Calculated properties

| Compound | Space group | Method | Remark | Total magnetic moment per atom [Bohr magnetons per atom] |
|---|---|---|---|---|
| Ga3ZrO6 | R-3m | DFT-r2SCAN | - | 0.0 |
| MnFe5Ga2N8 | P-42m | DFT-r2SCAN | - | 0.1 |
| B-gadolinium oxide | - | DFT-r2SCAN | - | 0.0 |
| Cu4MgCo5O10 | Pm | r2SCAN+U | - | 0.0 |
| SnSiO4 | I-42m | r2SCAN+rVV10 | - | 0.0 |
| TaMn2Fe6 | R-3 | DFT-r2SCAN | - | 2.3 |
| RbRu2F6 | R-3m | DFT-r2SCAN | - | 0.1 |
| ZnFe2S4 | Pc | DFT-r2SCAN | - | 0.0 |
| NiCu6Sn | P21/m | DFT-r2SCAN | - | 0.0 |
| ZrGe2N4 | P21/m | DFT-r2SCAN | - | 0.0 |
| ZnTe | P4/nmm | r2SCAN+rVV10 | - | 0.0 |
| LiSrCuGeSe4 | I-4 | r2SCAN+rVV10 | - | 0.0 |
| Rb2K2ZrPo4 | P21/c | DFT-r2SCAN | - | 0.0 |
| W2SiO6 | Pnma | DFT-r2SCAN | - | 0.0 |
| tungsten trioxide (WO3) | P63cm | HSEsol | - | 0.0 |
| Co2Ga3 | P-3m1 | DFT-r2SCAN | the magnetic order is undecided | 0.3 |